Computed values

| Crystal | Symmetry | Theory | Volume [Å³/atom] |
|---|---|---|---|
| orthorhombic Pb₂Sb₂O₄BrCl | Amm2 | r²SCAN | 19.6 |